clean Ir(111), band of the antisymmetric C-H stretch of CH3 bonded to C (one mode per cell) at the reacting site after the step Pt(MeCp)Me3 → Pt(MeCp)Me2* + Me*, 1.0 nm² supercell by GGA-PBEsol (remark: not checked against measurements; other bonds also changed, which the equation doesn't show; the product may have lower forms) => integrated IR absorption intensity per cell, polarised along the surface normal 0.4 km/mol
amorphous InGaZnO4 with a surface OH density of 6.9 nm⁻², band of the torsion of OH bonded to Ga (mixed with the skeletal bend at Si bonded to four O; Ga-O stretch of O bonded to Ga and Si; 2 modes per cell) at the reacting site after the step O-H* + Si(OEt)4 → O-Si(OEt)3* + EtOH, 1.2 nm² supercell by rev-vdW-DF2 (remark: not checked against measurements; one small patch, and a learned potential made the glass; the product may have lower forms) => integrated IR absorption intensity per cell, polarised along the surface normal 11 km/mol
clean Cu(111), band of the C-C stretch of CH bonded to two C and Ru (the higher in wavenumber of 2 such; 2 modes per cell) at the reacting site after the step RuCp2 → Ru(C5H5)* + C5H5*, 0.9 nm² supercell by r²SCAN+rVV10 (remark: not checked against measurements; the product may have lower forms) => integrated IR absorption intensity per cell, polarised along the surface normal 0.0 km/mol
clean Si(001)-2×1, band of the Ge-N stretch of NH2 bonded to Ge (mixed with the wag of NH2 bonded to Ge; one mode per cell) at the reacting site after the step NH3(g) → NH2* + H* (at neighbouring atoms of two dimers in one row (bare Ge and bare Ge)), 2.4 nm² cell by r²SCAN+rVV10 (remark: not checked against measurements; the product may have lower forms) => integrated IR absorption intensity per cell, polarised along the surface normal 46 km/mol
amorphous SiO2 with a surface OH density of 4.1 nm⁻², band of the Si-O stretch of OH bonded to Ru and Si (one mode per cell) at the reacting site before the step O-H* + O-Ru(EtCp)* → (O)2Ru* + EtCpH (earlier: Ru(EtCp)(dmpd) binds at O-H and loses dmpd as Hdmpd; dmpd = 2,4-dimethylpentadienyl), 1.5 nm² supercell by r²SCAN+rVV10 (remark: not checked against measurements; one small patch, and a learned potential made the glass) => integrated IR absorption intensity per cell, polarised along the surface normal 1.4 km/mol
(-111) facet of monoclinic HfO2 hydroxylated to 2.3 terminal and 2.3 bridging OH sites per nm², band of the Hf-O stretch of O bonded to Hf and Si (mixed with the antisymmetric Hf-O stretch of O bonded to three Hf and Si; one mode per cell) at the reacting site after the step O-H* + SiCl4 → O-SiCl3* + HCl, 1.3 nm² supercell by r²SCAN+rVV10 (remark: not checked against measurements; the product may have lower forms) => integrated IR absorption intensity per cell, polarised along the surface normal 26 km/mol
β-Si3N4(0001) with 6.0 NH2 and 6.0 NH per nm², band of the rock of CH3 bonded to C (mixed with the C-C stretch of CH3 bonded to C; the 3rd highest in wavenumber of 4 such; 4 modes per cell) at the reacting site after the step N-H* + Mo(NtBu)2(NMe2)2 → N-Mo(NtBu)2(NMe2)* + HNMe2, 1.5 nm² cell by rev-vdW-DF2 (remark: not checked against measurements; the product may have lower forms) => integrated IR absorption intensity per cell, polarised along the surface normal 0.1 km/mol
fully passivated Ge(100)-2×1 with one SH on each dimer atom along one side of the row and one H on each along the other, band of the Ge-H stretch of GeH bonded to three Ge (one mode per cell) at the reacting site after the step S-H* + MoO2Cl2 → S-MoO2Cl* + HCl, 1.3 nm² supercell by r²SCAN+rVV10 (remark: not checked against measurements; the product may have lower forms) => integrated IR absorption intensity per cell, polarised along the surface normal 9.1 km/mol